{"formula": "RbBiClF3", "sg": "C2/m", "xc": "r2SCAN meta-GGA", "effective mass of electrons at an angle of 5° to the crystallographic a axis [m0]": 0.86, "effective mass of electrons along the crystallographic b axis [m0]": 1.1, "electron effective mass along a direction 5° from the reciprocal axis c* [m0]": 1.6}
{"formula": "strontium niobium oxide Sr₄Nb₂O₉", "sg": "P1", "xc": "r2SCAN meta-GGA", "electron effective mass at 7° from the normal to the ac plane [m0]": 1.4, "effective mass of electrons at an angle of 4° to the crystallographic a axis [m0]": 2.9, "electron effective mass along a direction 4° from the reciprocal axis c* [m0]": 7.1}
{"formula": "cesium silver thorium selenide Cs₂Ag₂ThSe₄", "sg": "C2/m", "xc": "r2SCAN+rVV10", "effective mass of electrons along the crystallographic b axis [m0]": 0.50, "electron effective mass along a direction 11° from [001] [m0]": 0.58, "effective mass of electrons at an angle of 11° to the normal of the (100) plane [m0]": 2.3}
{"formula": "silver rhodium fluoride Ag₄RhF₇", "sg": "C2/m", "xc": "r2SCAN meta-GGA", "effective mass of electrons along the crystallographic b axis [m0]": 0.29, "effective mass of electrons at an angle of 10° to the normal of the (100) plane [m0]": 11, "electron effective mass along a direction 10° from [001] [m0]": 17}
{"formula": "C₁₂H₂₀BPSi", "sg": "P2₁", "xc": "r2SCAN+rVV10", "effective mass of electrons along the crystallographic b axis [m0]": 2.3, "effective electron mass in the a direction [m0]": 5.2}
{"formula": "cadmium chromium oxide Cd₂Cr₃O₈", "sg": "P1̄", "xc": "r2SCAN+U", "effective mass of electrons at an angle of 13° to [11̄0] [m0]": 3.4, "electron effective mass along a direction 17° from [001] [m0]": 5.2, "effective mass of electrons at an angle of 17° to [111] [m0]": 6.0}
{"formula": "La3 O7 Sb1", "sg": "Cmcm", "xc": "r2SCAN meta-GGA", "effective electron mass in the a direction [m0]": 0.52, "effective mass of electrons along the crystallographic b axis [m0]": 0.73, "conduction-band effective mass along c [m0]": 0.76}
{"formula": "RbK(NH2)2", "sg": "Pm", "xc": "r2SCAN+rVV10", "effective mass of electrons at an angle of 2° to the crystallographic a axis [m0]": 0.38, "electron effective mass along a direction 2° from the reciprocal axis c* [m0]": 0.44, "effective mass of electrons along the crystallographic b axis [m0]": 0.50}
{"formula": "cesium potassium indium antimonide Cs₂KInSb₂", "sg": "Ibam", "xc": "r2SCAN+rVV10", "conduction-band effective mass along c [m0]": 0.32, "effective electron mass in the a direction [m0]": 1.9, "effective mass of electrons along the crystallographic b axis [m0]": 2.0}
{"formula": "Ga1 La3 O1 S5", "sg": "Pnma", "xc": "r2SCAN meta-GGA", "effective mass of electrons along the crystallographic b axis [m0]": 0.38, "effective electron mass in the a direction [m0]": 0.50, "conduction-band effective mass along c [m0]": 1.3}
{"formula": "cadmium scandium fluoride CdScF₅", "sg": "C2/c", "xc": "r2SCAN meta-GGA", "effective mass of electrons at an angle of 6° to the normal of the (100) plane [m0]": 0.63, "electron effective mass along a direction 6° from [001] [m0]": 0.66, "effective mass of electrons along the crystallographic b axis [m0]": 0.70}
{"formula": "B4CO4", "sg": "I-4", "xc": "r2SCAN meta-GGA", "conduction-band effective mass parallel to the ab plane [m0]": 0.61, "conduction-band effective mass along c [m0]": 0.47}
{"formula": "SrAlCmO₄", "sg": "I4mm", "xc": "r2SCAN meta-GGA", "conduction-band effective mass parallel to the ab plane [m0]": 0.88, "conduction-band effective mass along c [m0]": 1.3}
{"formula": "r-boron nitride", "sg": "R3m", "xc": "r2SCAN+rVV10", "conduction-band effective mass parallel to the ab plane [m0]": 0.43, "conduction-band effective mass along c [m0]": 0.78}
{"formula": "potassium scandium plutonium sulfide K₄ScPu₃S₈", "sg": "R3̄m", "xc": "r2SCAN+rVV10", "conduction-band effective mass parallel to the ab plane [m0]": 6.0}
{"formula": "Fe1 O13 Te6", "sg": "P1̄", "xc": "r2SCAN+U", "effective mass of electrons at an angle of 11° to [011̄] [m0]": 3.9, "effective mass of electrons at an angle of 19° to [11̄0] [m0]": 3.9, "effective mass of electrons at an angle of 2° to [111] [m0]": 6.2}